First-principles data

EAM (force field) gives AuCu2Ag (P4/mmm) (remark: doubtful: the cell and its end members may not have kept one structure) an excess enthalpy over a mechanical mixture of Pm-3m AuCu3 and Pm-3m AuAg3 of 21.78 meV/atom.